Q: What does PBEsol give for a (111)-oriented surface of Hf2Ru6C (Fm-3m, no. 225) (thickness t = 18.3 Å)?
A: The mean density of states in a window of roughly ±0.2 eV centred on E_F is 1.097 states/eV per atom.

Q: What does r2SCAN give for a (001)-oriented surface of MoCoNi2 (Cmcm, no. 63) (thickness t = 6.2 Å)?
A: The work function φ is 5.09 eV.

Q: What does rVV10 give for TiSnSSe3 (Cm, no. 8)?
A: The formation energy is -0.71 eV/atom.

Q: What does r2SCAN give for a (100)-oriented surface of Ga3Al2As2Sb3 (I-4m2, no. 119) (thickness t = 4.2 Å) (remark: doubtful: the cells may differ in a second way, such as a distortion that only some of them made, so their differences needn't come from the stated change)?
A: The electron affinity is 3.93 eV.

Task: estimate the optPBE-vdW result for Ta3Mo8 (C2/m, no. 12).
Answer: mean density of states in a window of roughly ±0.4 eV centred on E_F 0.512 states/eV per atom

Q: What does SOGGA11 give for SnSi5Ge6 (P2)?
A: The theoretical energy of the lowest unoccupied state relative to the highest occupied state is 0.000 eV.

Q: What does r2SCAN+rVV10 give for the (100) surface of LiO3 (Imm2) (5.4 Å film)?
A: The specific surface energy is 0.37 J/m^2.

Q: What does HISS+SOC give for a (110)-oriented surface of MgTaPt2 (P4/mmm, no. 123) (thickness t = 10.1 Å) (remark: doubtful)?
A: The mean density of states in a window of roughly ±0.2 eV centred on E_F is 0.409 states/eV per atom.

Q: What does r2SCAN give for a neutral missing S atom (site 2 of 4) in MgPb6S7 (P-1, no. 2) (relative to the pure elements, supercell of 28 atoms)?
A: The ΔE_f is 2.45 eV.

Task: estimate the DSH+SOC result for beta-ZnMoO4.
Answer: theoretical widest gap in the density of states around E_F 4.352 eV and theoretical energy of the lowest unoccupied state relative to the highest occupied state 4.352 eV
Experimentally, it has a band gap of 3.22 eV (wolframite).

Q: What does PET-OMAD-S (machine-learned potential) give for Y6AsSe5 (C2/m, no. 12)?
A: The isotropic shear modulus μ (Hill approximation) is 29.79 GPa, the Hill Young's modulus E_H is 79.88 GPa, the Hill-averaged Poisson ratio is 0.341, the speed of sound (longitudinal, polycrystalline) is 4.535 km/s, the shear sound speed (polycrystalline) is 2.228 km/s and the elastic-constant Debye temperature T_D is 261.4 K.

Q: What does PBEsol+DMFT give for a (110)-oriented surface of Ti2NbZn3 (P4/mmm, no. 123) (thickness t = 6.0 Å)?
A: The theoretical electronic band gap is 0.00 eV.